With r2SCAN+rVV10, we obtain for an isolated W adatom on Ru(0001) whose top layer contains Pt at a fraction of 1/4 (remark: the added element's arrangement is assumed) a shortest interatomic distance to Ru at the equilibrium adsorption site (lowest in energy) of 2.33 Å, a height above the topmost atom of the clean surface at the most stable adsorption site of 1.56 Å, a Bader charge at the most stable site of 0.57 e and an absolute Hirshfeld spin moment of the adatom at its most stable site of 0.00 Bohr magnetons.